Computed values

HSE06 ΔSCF on r2SCAN+rVV10 geometries predicts that an O atom (in a molecule with no bond to the surface; bonded to C and Hf; accepting an H bond from O) of intact adsorbed Hf(MeCp)2Me(OMe) on (101)-oriented α-cristobalite SiO$_2$ with a single-silanol surface concentration of 4.9 × 10¹⁴ cm⁻² (coverage 0.61 per nm²) (remark: not checked against measurements) has a core-level O 1s binding-energy shift (relative to O bonded to C and Hf in gaseous Hf(MeCp)2Me(OMe)) of 0.40 eV.
r2SCAN ΔSCF gives an O atom (neighbours Ga at 1.82 Å (which has 4 O), Ga at 1.89 Å (5 O), Zn at 2.01 Å (5 O)) in underdense amorphous InGaZnO$_4$ of density 5.53 g/cm³ (defect-free, quenched sample 6) (remark: not checked against measurements; a learned potential made the glass) an O 1s core-level binding energy shift relative to the O average in the defect-free film of -0.26 eV.
HSE06 ΔSCF on r2SCAN+rVV10 geometries predicts that an O atom (in CHO2; bonded to C, and to Hf of the surface; one of 2 alike) of reacted HCOOH (split into CHO2 (on Hf) and H (on O)) on clean monoclinic HfO$_2$($\bar{1}$11) surface (coverage 0.76 per nm²) (remark: not checked against measurements; other products may be lower) has an O 1s binding energy shift relative to O bonded to C in gas-phase HCOOH of -1.18 eV.
PBEsol ΔSCF on HSE06 geometries predicts that an O atom (bonded to 3 Hf at 2.00 to 2.08 Å; 2.4 Å from the defect's centre; 5.1 Å into the amorphous HfO2 from the interface) at an O vacancy (charge 0; 5.5 Å into the amorphous HfO2 from the interface) in a stack of amorphous HfO$_2$/amorphous SiO$_2$ heterostructure (remark: atoms' shifts narrowly missed their lab check; one small model of the interface) has a ΔBE(O 1s) vs. the interior mean of defect-free amorphous HfO$_2$ of -0.01 eV, an oxygen 1s chemical shift excluding final-state screening, referred to the average photoemission line inside the amorphous HfO$_2$ film without the defect of 0.03 eV and a core-hole relaxation contribution to the O 1s chemical shift vs. the defect-free a-HfO$_2$ interior average of -0.04 eV.
HSE06 ΔSCF on r2SCAN geometries gives a hydroxyl's O at interstitial H (charge -1; with two electrons trapped on metals) in amorphous In$_2$O$_3$ (remark: a learned potential made the glass; without the cell's charged background, about 0.2 eV higher per unit of positive charge; most sites may ionize in a larger cell; some sites aren't minima in HSE06; most sites include a lasting rearrangement of the glass; most sites are probably less stable than at charge +1) a mean O 1s binding energy of 16 sites minus that of all O atoms in the defect-free film of 1.28 eV, a ΔBE(O 1s) relative to the O mean in the defect-free film (min of 16 sites) of 0.88 eV and a highest of 16 site-resolved oxygen 1s binding-energy shifts, with the oxygen mean in the defect-free film taken as zero of 1.77 eV.